Crystal & Space group & Method & Result \\
\hline
GaAlAsSb & No. 26 & HSE & calculated band gap 0.94 eV \\
SnSi₃S₈ & No. 81 & GGA-PBEsol & volume 23.1 Å³/atom \\
V2CSi & Pmn21 & r2SCAN+SOC & volume 11.5 Å³/atom \\
In₃GaAs₄ & No. 156 & DFT-LDA & volume 26.3 Å³/atom \\